Calculated properties

At the ωB97M-V/SMD//B3LYP-D4 level, the attack of aqueous F⁻, accompanied by NH$_{4}$⁺, on SiO$_{2}$ (modeled by the Si(OSiH$_{3}$)F$_{2}$-OSiH$_{3}$ cluster) with rupture of the Si–O bond (explicit solvation by 3 extra waters, 1 molar etchant in preassociated form, associative channel) (remark: this method missed its lab check) shows a Gibbs free energy change from the separated reactants to the fourth intermediate (an adduct) at 25 °C of 28.9 kJ mol⁻¹ and a product-complex free energy at 25 °C, referenced to the free reactants of -1.1 kJ mol⁻¹. According to ωB97M-V/SMD//B3LYP-D4, Si–N bond cleavage in SiH$_{2}$(NH$_{2}$)–NHSiH$_{3}$ (cluster model of H-rich nitride or polysilazane) by HF with H$_{3}$O⁺ in aqueous solution (explicit solvation by 3 extra waters, 1 molar etchant in preassociated form, associative channel) (remark: this method missed its lab check) has a Gibbs free energy change from the separated reactants to the fourth intermediate (an adduct) at 25 °C of -84.1 kJ mol⁻¹ and a product-complex free energy at 25 °C, referenced to the free reactants of -113.8 kJ mol⁻¹.